| crystal | space group | theory | atomic volume [A^3/atom] |
|---|---|---|---|
| Zn3Te2Se | Cc | r2SCAN+rVV10 | 26 |